Computed values

Compound, System, Theory, Remark, Result
amorphous oxide of In and Ga in the atomic ratio 1:5, "O atom (bonded to 1 In and 2 Ga; 3.29 Å from the defect) at interstitial H (charge -1; as H on metal; nearest metals Ga at 1.6 Å, In at 2.1 Å, Ga at 3.0 Å, Ga at 3.0 Å and Ga at 3.3 Å)", HSE06 on r2SCAN geometries, such values missed their lab check; a learned potential made the glass; usually not the lowest form at this charge, ¹⁷O quadrupolar coupling constant C_Q 6.54 MHz
amorphous oxide of Ga and Zn in the atomic ratio 5:1, "O atom (bonded to 2 Ga and 1 Zn; 3.78 Å from the defect) at an O vacancy (charge +2; the missing O was bonded to 3 Ga; nearest metals Ga at 2.0 Å, Ga at 2.1 Å, Ga at 2.7 Å, Ga at 2.9 Å and Ga at 3.3 Å)", LAK on r2SCAN geometries, such values missed their lab check; a learned potential made the glass; includes a lasting rearrangement of the glass, ¹⁷O quadrupolar coupling constant C_Q 5.22 MHz
amorphous oxide of Ga and Zn in the atomic ratio 1:1, "O atom (bonded to 1 Ga and 2 Zn; 1.73 Å from the defect) at interstitial H (charge +1; as a hydroxyl; nearest metals Ga at 2.4 Å, Ga at 2.5 Å, Zn at 2.8 Å, Zn at 2.8 Å and Ga at 3.0 Å)", r2SCAN meta-GGA, such values missed their lab check; a learned potential made the glass, ¹⁷O quadrupolar coupling constant C_Q 2.68 MHz; η_Q 0.28
amorphous oxide of In and Ga in the atomic ratio 1:1, "O atom (bonded to 2 In and 1 Ga; 2.54 Å from the defect) at an O vacancy (charge +2; the missing O was bonded to 3 In; nearest metals In at 2.7 Å, In at 2.7 Å, Ga at 2.8 Å, In at 2.9 Å and In at 3.2 Å)", HSE06 on r2SCAN geometries, such values missed their lab check; a learned potential made the glass, ¹⁷O quadrupolar coupling constant C_Q 5.42 MHz
In2O3 (amorphous), "O atom (bonded to 3 In at 2.00 to 2.11 Å), defect-free, quenched sample 7", r2SCAN with semicore states, such values missed their lab check; a learned potential made the glass, ¹⁷O quadrupolar coupling constant C_Q 5.22 MHz
amorphous oxide of In and Ga in the atomic ratio 1:2, "O atom (bonded to 3 Ga at 1.88 to 1.96 Å), defect-free, quenched sample 5", r2SCAN with semicore states, such values missed their lab check; a learned potential made the glass, ¹⁷O quadrupolar coupling constant C_Q 4.58 MHz
"amorphous multicomponent oxide with In, Ga and Zn cations in a mole ratio of 3:2:1", "O atom (bonded to 2 In and 2 Ga; 2.48 Å from the defect) at an O vacancy holding one H (charge +1; as H on metal; the missing O was bonded to 3 In and 1 Ga; nearest metals In at 2.1 Å, In at 2.3 Å, In at 2.3 Å, Ga at 2.4 Å and Ga at 3.7 Å)", HSE06 on r2SCAN geometries, "such values missed their lab check; a learned potential made the glass; the sign means little, as η is near 1", ¹⁷O quadrupolar coupling constant C_Q -3.39 MHz
amorphous oxide of In and Zn in the atomic ratio 2:1, "O atom (bonded to 2 In and 2 Zn; 3.70 Å from the defect) at an O vacancy holding one H (charge -1; as H on metal; the missing O was bonded to 3 In; nearest metals In at 1.7 Å, In at 2.3 Å, In at 2.5 Å, In at 3.0 Å and In at 3.0 Å)", LAK on r2SCAN geometries, "such values missed their lab check; a learned potential made the glass; the structure isn't a minimum in HSE06; it may ionize in a larger cell; metals trap two of the electrons, and in HSE06 such forms are almost never as stable as charge +1", ¹⁷O quadrupolar coupling constant C_Q 2.14 MHz
amorphous oxide of Ga and Zn in the atomic ratio 1:5, "O atom (bonded to 1 Ga and 3 Zn; 3.64 Å from the defect) at interstitial H (charge +1; as a hydroxyl; nearest metals Zn at 2.4 Å, Ga at 2.5 Å, Zn at 2.6 Å, Ga at 2.6 Å and Zn at 2.8 Å)", LAK on r2SCAN geometries, such values missed their lab check; a learned potential made the glass, ¹⁷O quadrupolar coupling constant C_Q 3.55 MHz
"amorphous multicomponent oxide with In, Ga and Zn cations in a mole ratio of 1:2:1", "O atom (bonded to 2 In and 2 Zn; 2.67 Å from the defect) at interstitial H (charge -1; as a hydroxyl; nearest metals Ga at 2.5 Å, Ga at 2.5 Å, Ga at 2.8 Å, In at 2.8 Å and In at 3.0 Å)", LAK on r2SCAN geometries, "such values missed their lab check; a learned potential made the glass; it may ionize in a larger cell; metals trap two of the electrons, and in HSE06 such forms are almost never as stable as charge +1; includes a lasting rearrangement of the glass", ¹⁷O quadrupolar coupling constant C_Q 2.88 MHz
"amorphous multicomponent oxide with In, Ga and Zn cations in a mole ratio of 2:1:2", "O atom (bonded to 2 In and 2 Zn; 3.02 Å from the defect) at an O vacancy with one H 2.9 Å away (charge -1; as H on metal; the missing O was bonded to 2 Ga and 1 Zn; the metals nearest to the vacant site are In at 2.1 Å, In at 2.1 Å, Zn at 2.2 Å, Zn at 3.3 Å and Ga at 3.4 Å)", r2SCAN meta-GGA, "such values missed their lab check; a learned potential made the glass; it may ionize in a larger cell; metals trap two of the electrons, and in HSE06 such forms are almost never as stable as charge +1; includes a lasting rearrangement of the glass", ¹⁷O quadrupolar coupling constant C_Q -3.10 MHz; η_Q 0.17
"amorphous multicomponent oxide with In, Ga and Zn cations in a mole ratio of 2:3:1", "O atom (bonded to 1 In, 1 Ga and 1 Zn at 1.82 to 2.09 Å), defect-free, quenched sample 5", r2SCAN with semicore states, such values missed their lab check; a learned potential made the glass, ¹⁷O quadrupolar coupling constant C_Q 5.36 MHz
amorphous oxide of In and Ga in the atomic ratio 2:1, "O atom (bonded to 3 In at 2.12 to 2.15 Å), defect-free, quenched sample 5", r2SCAN with semicore states, such values missed their lab check; a learned potential made the glass, ¹⁷O quadrupolar coupling constant C_Q 4.74 MHz
amorphous oxide of In and Zn in the atomic ratio 1:2, "O atom (bonded to 3 In and 1 Zn; 2.89 Å from the defect) at an O vacancy (charge +2; the missing O was bonded to 3 In and 1 Zn; nearest metals In at 2.2 Å, Zn at 2.2 Å, In at 2.5 Å, In at 2.5 Å and Zn at 3.2 Å)", LAK on r2SCAN geometries, such values missed their lab check; a learned potential made the glass; includes a lasting rearrangement of the glass, ¹⁷O quadrupolar coupling constant C_Q -3.43 MHz
"amorphous multicomponent oxide with In, Ga and Zn cations in a mole ratio of 1:4:1", "O atom (bonded to 3 In; 2.46 Å from the defect) at an O vacancy (charge +2; the missing O was bonded to 3 In and 1 Ga; nearest metals In at 2.4 Å, In at 2.5 Å, In at 2.5 Å, Ga at 2.5 Å and Ga at 3.2 Å)", HSE06 on r2SCAN geometries, such values missed their lab check; a learned potential made the glass; includes a lasting rearrangement of the glass, ¹⁷O quadrupolar coupling constant C_Q 5.66 MHz